Calculated properties

CuAgC8N6 (Cm) by HSE06+D3 → E_mix (ref. AgC4N3 and CuC4N3, both Ima2) -1.160 meV/atom